formula  case  theory  remark  result
hydroxylated m-ZrO2(-111) with 4.5 bridging OH/nm²  reaction Ru(EtCp)2 → Ru(EtCp)* + EtCp* (Ru(EtCp)2 = bis(ethylcyclopentadienyl)ruthenium), A = 1.33 nm² per cell  rev-vdW-DF2//r²SCAN+rVV10  not checked against measurements  ΔE, separated reactants → adsorbed products 1.16 eV
amorphous SiO2 with 4.1 OH/nm²  reaction [CH3O3S]* + Hf(NMe2)4 → NMe2* + [CH3O3S]Hf(NMe2)3 (Hf(NMe2)4 = tetrakis(dimethylamido)hafnium) at a full inhibitor layer of methanesulfonic acid (bound by MeSO3H + OH* → CH3SO3* + H2O; 3.4 per nm²), A = 1.45 nm² per cell  rev-vdW-DF2//r²SCAN+rVV10  not checked against measurements; one patch of a glass that a learned potential made; the separated products may be too high; the slab has a lower form  reaction energy between isolated reactants and isolated products -0.54 eV
*CH3C(CH)C(CH3)CHO + *O → *CH3C(C)C(CH3)CHO + *OH on Ru(10-15)  -  optB88-vdW//rev-vdW-DF2  not checked against measurements  reaction energy with each species adsorbed separately -0.21 eV
the reaction COH* → CO* + H* on Mo/N-terminated β-Mo2N(001)  -  r²SCAN+rVV10//rev-vdW-DF2  not checked against measurements  reaction energy with each species adsorbed separately -0.72 eV
bare Mo(110)  reaction MoO2Br2 → MoOBr2* + O*, 1.12 nm² cell  optB88-vdW//r²SCAN+rVV10  not checked against measurements  ΔE, separated reactants → adsorbed products -5.39 eV
amorphous SiO2 (OH/Si = 1/6, modeled as Si36O75H6)  reaction Si-O + NH3 → Si-NH2 + H-O of one molecule with one Si-O bond, attack on Si bonded to 4 O, cleaving one typical 1.62 Å bond to O that bridges 2 Si at 137°  r²SCAN on r²SCAN+rVV10 geometries  the same calculation in r2SCAN+rVV10 missed its lab check on reaction energies; the glass is a bond-switching model  energy of the product minus that of the free molecule plus the empty glass 0.90 eV
ZnCl* dissociation to Zn* and Cl* on the Ni(111) surface  -  optB88-vdW//rev-vdW-DF2  this method puts whole depositions too far uphill  reaction energy with each species adsorbed separately -0.19 eV
clean Cu(111)  reaction MoCl5 → MoCl4* + Cl* at a full inhibitor layer of acetylacetone (enol) (bound by Hacac → C5H7O2* + ½ H2; 2.7 per nm²), less one molecule per cell,, A = 1.48 nm² per cell  optB88-vdW//r²SCAN+rVV10  not checked against measurements  ΔE, separated reactants → adsorbed products -3.20 eV
cleavage of adsorbed TaNF2 into adsorbed TaF2 and one N adatom on the N-terminated (10-11) face of epsilon-TaN  -  r²SCAN+rVV10//rev-vdW-DF2  this method puts whole depositions too far uphill  reaction energy with each species adsorbed separately 1.02 eV
CH3CH2CH3* → CH3CHCH3* + H* step on the Al-terminated γ-TiAl(110) slab  -  RPBE//rev-vdW-DF2  not checked against measurements  reaction energy with each species adsorbed separately 0.51 eV
CH2CHCH2O* dissociation to CH2CHCH2* + O* at the (111) surface of rhodium  -  r²SCAN+rVV10//rev-vdW-DF2  not checked against measurements; the slab's lower magnetic state isn't used  reaction energy with each species adsorbed separately -0.77 eV
amorphous Si3N4 with 4.3×10¹⁴ cm⁻² NH2 and 4.3×10¹⁴ cm⁻² NH  reaction Mo(C6H6)2 → Mo(C6H6)* + C6H6, A = 1.16 nm² per cell  optB88-vdW//r²SCAN+rVV10  not checked against measurements; a structure isn't fully relaxed; its edge-sharing tetrahedra may be unusually reactive; one patch of a glass that a learned potential made; the slab has a lower form  ΔE, separated reactants → adsorbed products 0.13 eV; reaction energy between isolated reactants and isolated products 0.74 eV